Simulation summary

- Fe2CoMn (space group R3m): PET-OMat-S (machine-learned potential) second-order elastic constant C44 94.47 GPa, VRH Poisson's ratio 0.154, longitudinal sound velocity v_l (polycrystalline) 5.439 km/s, v_t (polycrystal) 3.479 km/s, Debye temperature derived from elastic moduli 522.2 K